{"formula": "Cd₃Zn₃NiMn", "sg": "Amm2, no. 38", "xc": "DFT (LDA)", "remark": "doubtful: it includes the strain energy of another functional's geometry", "energy of mixing from MnNiZn6 and MnNiCd6 in the P4/mmm structure [meV/atom]": 80.47}